First-principles data

We ran PET-MAD-S 1.6 (machine-learned potential) on Ga5Al2N5As2 [Cm, no. 8] and found that its E_f is -0.6 eV/atom.

We ran WC on a neutral scandium-site vacancy (12-fold site) in Sc5InAl2 [I4/mcm, no. 140] (pure-element reservoirs, 32-atom supercell) (remark: doubtful: it includes the strain energy of another functional's geometry) and found that its formation enthalpy is 2.3 eV.

When gallium-site indium in Ba3Ga2Al3 [P6_3/mmc, no. 194] (site fraction 1/8) is calculated with DFT-PBEsol, the density of states within about 0.4 eV of the Fermi energy is 0.471 states/eV per atom.

When InGa4Bi(11-20) [P6/mmm, no. 191] (film thickness 4.7 Å) is calculated with vdW-DF3-opt2, the electron work function is 4.5 eV.

When Cd substituting for Ag (site 1 of 3) in Ag2Cu [P-3m1] (1 in 24) is calculated with N12, the density of states within about 0.4 eV of the Fermi energy is 0.269 states/eV per atom.

When Y2MnAsO8 [I-4m2, no. 119] is calculated with DFT-PBEsol, the E_f is -2.5 eV/atom.

We ran BEEF-vdW on LaGa2Si2 [P-3m1, no. 164] and found that its density of states within about 0.4 eV of the Fermi energy is 0.372 states/eV per atom.

When Zn substituting for Sn in Cu5Sn [F-43m] (1 in 4) is calculated with DFT-PBEsol, the substitution energy E_sub is 0.4 eV.

We ran DFT-PBEsol on nitrogen-site selenium in Sn2CN2O [Pccn, no. 56] (site fraction 1/16) and found that its calculated largest gap near EF is 0.325 eV and its calculated occupied-unoccupied gap is 0.000 eV.

We ran r²SCAN+rVV10 on CsPo [P63/mmc] (remark: doubtful: it includes the strain energy of another functional's geometry) and found that its E_f is -0.9 eV/atom.

When a neutral Ti vacancy (next to 6 N) in Ti3TaC2N2 [R-3m] (32-atom cell, from the pure elements) is calculated with r²SCAN+SOC, the formation enthalpy is 3.9 eV.

We ran DSH on Ga2BN2As [Imm2, no. 44] and found that its calculated energy band gap is 1.6 eV.

When Cu substituting for Nb in AlB2-type NbB2 [P6/mmm] (1 in 8) is calculated with DFT-r2SCAN, the density of states within about 0.4 eV of the Fermi energy is 0.279 states/eV per atom.

When Li2SrSnSe4 [I-42m, no. 121] is calculated with DFT-HSE06, the calculated largest gap near EF is 2.652 eV and the calculated occupied-unoccupied gap is 2.652 eV.

We ran DFT-HSE06 on Lu substituting for Y (next to 1 C, 2 P and 3 S) in Y8CP3S4 [R-3m] (1 in 16) and found that its substitution energy E_sub is 0.2 eV.

We ran optPBE-vdW on MnGe4Se5(110) [I4, no. 79] (film thickness 12.3 Å) and found that its VBM depth below vacuum is 4.5 eV.